Calculated properties

DD-PBE0 on HSE06 geometries predicts that the complex formed by substitutional zinc on the aluminum site and a hydrogen interstitial defect in 2H-AlN (charge -1, spin 1/2, about Cs symmetry, nucleus: N with 4 Al at 1.87 to 1.92 Å and 1 H at 2.14 Å, 2.14 Å from the atom with the most spin) (remark: this charge is never the stable one) has an isotropic part of the nitrogen-14 hyperfine tensor of 11.8 MHz, a ¹⁴N anisotropic hyperfine constant b (A∥ = a + 2b) of 3.03 MHz, a ¹⁴N nuclear quadrupole coupling constant of 0.13 MHz and a spin density integrated over the atom's Voronoi cell of 0.053 electrons.
G0W0@ωB97X-D3(BJ)//ωB97X-D3(BJ) predicts that gaseous Zr(OMe)3 (name: trimethoxozirconium) (remark: not checked against measurements) has an EB of occupied level 7 (numbered from the HOMO, degenerate levels grouped) of 15.4 eV, an EB of occupied level 8 (numbered from the HOMO, degenerate levels grouped) of 21.7 eV, an EB of occupied level 9 (numbered from the HOMO, degenerate levels grouped) of 29.8 eV, an EB of occupied level 10 (numbered from the HOMO, degenerate levels grouped) of 35.6 eV and an EB of occupied level 11 (numbered from the HOMO, degenerate levels grouped) of 36.8 eV.
r2SCAN predicts that an extra B atom in amorphous Ti35Al15N50 (mean over cells, without zero-point energy) (remark: not checked against measurements; the glass itself settled at a site, which makes this unsure; the glass itself settled at a saddle, which makes this unsure; a most stable site has a host atom moved to another place, and a lower one may have been missed; a site's energy may be too low, if the glass itself settled; a cell of the glass isn't fully settled; the settled glass's own saddles weren't calculated, which makes the barrier unsure; for H in metallic glasses such barriers are mostly above the measured ones; a learned potential made the glass) has a diffusion activation energy ED of 3.03 eV.
r2SCAN predicts that vacancy-assisted iron migration in ZrC [Fm-3m] (substituting for C, as a complex with a vacant C site) has a Fe magnetic moment in the lowest-energy configuration of 2.39 Bohr magnetons, a relaxation volume in the lowest-energy state of 12.9 Å^3 and a nearest iron-zirconium separation in the lowest-energy state of 2.46 Å.
RPBE on rescaled r2SCAN geometries predicts that a free-standing 2.9 nm thick (10-11) film of Ti [P63/mmc] (26 atomic layers, both faces Ti-terminated and cut 0.37 Å above the next layer, 300 K, current along [1-210]) (remark: not checked against measurements; functionals differ widely on its moments) has a ballistic conductance per unit width at E − EF = -0.2 eV of 20.1 G₀/nm, a ballistic conductance per unit width at E − EF = -0.1 eV of 21.2 G₀/nm, a ballistic conductance per unit width at E − EF = +0.1 eV of 23.4 G₀/nm and a ballistic conductance per unit width at E − EF = +0.2 eV of 27.5 G₀/nm.
optB88-vdW//rev-vdW-DF2 predicts that the Al(CH3)3* → Al(CH3)2* + CH3* step on a mixed Al/Ir-terminated IrAl(110) slab carrying 2.9 co-adsorbed PF3 per nm² (A = 1.02 nm²) (remark: the same calculation in rev-vdW-DF2 missed its lab check on clean surfaces' barriers; a bond is so stretched that an adsorbate may be little more than its pieces; an adsorbed state may be short-lived; no saddle, as the path falls straight to the products) has an energy of the highest point on the proposed path relative to the adsorbed reactant of 0.13 eV.
RPBE at r2SCAN's lattice predicts that the complex formed by substitutional beryllium on the gallium site and an antimony-site vacancy in cubic GaSb (q = +2, C3v) has an average Be–Sb bond length (3 bonds of the defect Be, 64-site supercell, single k-point) of 2.394 Å.
harmonic transition-state theory on rev-vdW-DF2 gives the reaction HCHO* → HCO* + H* on Mo(110) precovered with 4.5 N(CH3)2 per nm² (1.12 nm² cell) (remark: this method missed its lab check on clean surfaces' barriers; the layer rearranges into a higher form than its reference, and a lower one may exist) a log10 k_fwd (s⁻¹) at 200 °C of 9.1, a log10 k_fwd (s⁻¹) at 300 °C of 9.8, a log10 k_fwd (s⁻¹) at 400 °C of 10.3 and a 300 °C reverse rate constant per site at unit coverages, log10(k/s⁻¹) of 4.0.
PBEsol on r2SCAN+rVV10 geometries predicts that a shorted capacitor of polar (Pca21) Hf0.5Zr0.5O2 (001) on Ti-ended TiN(111) and under Ta(110) (8 cation planes thick, ordered alloy, rock-salt TiN and bcc Ta strained to fit the film, abrupt single-domain model, polarization counted from cubic fluorite) (remark: not checked against measurements) has a ΔΦBn (mean of top and bottom interfaces, up minus down polarization) of 0.55 eV and a ΔE (Pup state minus P_down state) of -0.16 J/m².
harmonic transition-state theory on rev-vdW-DF2 gives the reaction SiH2I2* → SiHI2* + H* on Si-terminated C54-TiSi2(111) precovered with 3.9 (Cp) per nm² (A = 1.82 nm²) (remark: this method missed its lab check on clean surfaces' barriers; an adsorbed state may be short-lived; it may split as it lands; the layer has a lower arrangement that the search missed; the layer rearranges into a higher form than its reference, and a lower one may exist; only an estimate, as no saddle converged) a log10 k_fwd (s⁻¹) at 200 °C of 1.8, a log10 k_fwd (s⁻¹) at 300 °C of 3.6 and a log10 k_fwd (s⁻¹) at 400 °C of 4.8.
r2SCAN gives an H atom (neighbours Zn at 1.66 Å (which has 3 O), Zn at 1.68 Å (3 O); nearest O at 2.78 and 2.96 Å) at an O vacancy holding one H (charge +1; as H on metal; the missing O was bonded to 4 Zn; nearest metals Zn at 2.0 Å, Zn at 2.0 Å, Zn at 2.9 Å, Zn at 2.9 Å and Zn at 3.3 Å) in a-InGaZnO (In:Ga:Zn = 1:3:6) (remark: such values missed their lab check, which had only other elements; a learned potential made the glass) a ²H quadrupole coupling constant C_Q of 0.048 MHz and an electric field gradient asymmetry parameter of 0.89.
HSE06 gives the complex formed by a gallium-on-arsenic antisite and substitutional nitrogen on the arsenic site in zincblende GaAs (charge -1, spin 1/2, about C1 symmetry, nucleus: As with 4 Ga at 2.46 to 2.51 Å, 3.88 Å from the atom with the most spin) an eQV_zz/h at the ⁷⁵As nucleus of 27.6 MHz, an asymmetry parameter η of 0.18, a spin density integrated over the atom's Voronoi cell of 0.060 electrons, a spin-up minus spin-down s occupation in the atom's PAW sphere of 0.003 electrons, a p contribution to the site's PAW-sphere spin magnetisation of 0.030 electrons and a d-projected spin magnetization within the atom's PAW sphere of 0.001 electrons.
rev-vdW-DF2 with HSE06 band edges predicts that substitutional hafnium on the magnesium site in MgZn7Se8 [F-43m] (atomically ordered alloy, each species in equilibrium with its pure elemental phase) (remark: not checked against measurements) has a formation energy for EF in the middle of the band gap of 1.17 eV and a favoured charge state with the Fermi energy at the middle of the band gap of 2 e.
PBEsol on HSE06 geometries gives the complex formed by substitutional manganese on the gallium site and substitutional scandium on the gallium site in wurtzite GaN (charge +2, spin 1, about Cs symmetry, nucleus: Mn with 4 N at 1.78 to 1.81 Å, part of the defect and with the most spin) (remark: not checked against measurements) an e²Qq/h (⁵⁵Mn) of 7.33 MHz.
r2SCAN+rVV10 gives the band of the O-H stretch of weakly hydrogen-bonded OH bonded to Si (the lower in wavenumber of 2 such; one mode per cell) at the reacting site after the step O-H* + MoCl5 → O-MoCl4* + HCl on hydroxylated α-cristobalite SiO2(101) (single silanols, 4.9 OH/nm²) (simulation cell of 1.6 nm²) (remark: such values missed their lab check in r2SCAN+rVV10; the product may have lower forms; rough for a hydrogen-bonded group) a Morse-estimated fundamental ν01 of 3463 1/cm.
LAK on r2SCAN geometries gives an In atom (bonded to 6 O at 2.10 to 2.26 Å) in amorphous In-Ga oxide (In:Ga = 2:1) (defect-free, quenched sample 4) (remark: such values missed their lab check, which had only other elements; a learned potential made the glass) a C_Q (e²qQ/h) of ¹¹⁵In of -159 MHz.
rev-vdW-DF2 gives the reaction Rh(CH2CHCHCH2)(Cp)* + O* → Rh(CH2CHCHCH2)* + cyclo[CH(O)CHCHCHCH]* on Rh(211) (remark: this method puts whole depositions too far uphill) a reaction energy with each species adsorbed separately of -0.29 eV.
LAK on r2SCAN geometries gives an O atom (bonded to 2 Ga and 1 Zn at 1.79 to 1.90 Å) in amorphous Ga-Zn oxide (Ga:Zn = 2:1) (defect-free, quenched sample 4) (remark: such values missed their lab check; a learned potential made the glass) a ¹⁷O quadrupole coupling C_Q (eQV_zz/h) of 5.16 MHz.
r2SCAN+rVV10 predicts that a C atom (in C5MoO5; bonded to O and Mo, and to Pd of the surface; one of 3 alike) of reacted Mo(CO)6 (split into C5MoO5 (on Pd) and CO (on Pd)) on clean (111) surface of palladium (coverage = 0.95/nm2) (remark: other products may be lower) has a bond length d(C-O) of 1.17 Å, a bond length d(C-Mo) of 2.00 Å, a C–Pd bond length to the surface of 2.23 Å and a vertical position with respect to the top non-H surface atom prior to adsorption of 2.2 Å.
ωB97M-V/SMD//B3LYP-D4 gives GeH(SiH3)2–OH + H2O (aqueous Ge–O cleavage, SiGe cluster model) (3 additional explicit water molecules, pure water, associative mechanism) (remark: this method missed its lab check; the change with temperature is unreliable) an overall free-energy barrier ΔG‡ (80 °C, largest climb from the reactants or any earlier minimum) of 112.1 kJ mol⁻¹, a log10 of the pseudo-first-order Eyring rate constant per bond in s⁻¹ at 80 °C in pure water of -3.7, an overall free-energy barrier ΔG‡ (160 °C, largest climb from the reactants or any earlier minimum) of 124.9 kJ mol⁻¹ and a log10 of the pseudo-first-order Eyring rate constant per bond in s⁻¹ at 160 °C in pure water of -2.1.
rev-vdW-DF2 predicts that Si2H6* → SiH3SiH2* + H* on Ir(211) at an hfac precoverage of 1.6 nm⁻² (1.82 nm² cell, hfac: hexafluoroacetylacetonate) has a d(Si–H) at the transition state for the bond being cleaved of 1.71 Å, a transition-state imaginary-mode wavenumber with immobile slab atoms, sign dropped of 59 1/cm, a net Bader charge on the adsorbate in the activated complex of 0.36 e and a zero-point vibrational energy correction to the forward reaction barrier of 0.00 eV.
ωB97M-V//ωB97X-D3(BJ) predicts that gaseous MoCl5(NiPr2) (name: pentachloro(diisopropylamido)molybdenum) (remark: spin-contaminated) has an E(anion//anion) − E(anion//neutral) of -0.53 eV.
ωB97X-D3(BJ) gives the transition state of the gas-phase protolysis MoCp2Cl2 + HI → MoCpCl2I + CpH (step 1 of 2 on the singlet surface) an imaginary frequency magnitude of 204 1/cm, a Mo–H bond length (additional bond between the reactants) of 1.99 Å, a Mayer bond index of the additional Mo–H bond joining the two reactants of 0.26 and a net Hirshfeld charge on the first reactant moiety of 0.48 e.
r2SCAN+rVV10 gives the ligand transfer Cl* + HI → I* + HCl, which hands I to a top Hf atom (originally bonded to 4 O and 3 Cl) on chlorinated monoclinic HfO2(-111), with 9.2 Cl per nm² (1.31 nm² cell) (remark: this method missed its lab check on barriers; a lower path may exist; includes the strain of a crowded layer; the saddle may be that of another motion) an intrinsic barrier from the adsorbed state of 1.58 eV and an ETS − E_separated reactants of 1.32 eV.